Computed values

Calculations on AlSc3Zn2 (P4/mmm, #123) with r2SCAN yield a nearest neighbours (Sc–Zn) of 2.88 Å and a nearest neighbours (Sc–Al) of 2.94 Å.
With r2SCAN, we obtain for B4Co4U (P4_2/nmc, #137) a reflectance (450 nm) of 51 %, a reflectance (550 nm) of 54 %, a reflectance (633 nm) of 57 % and a reflectance (650 nm) of 57 %.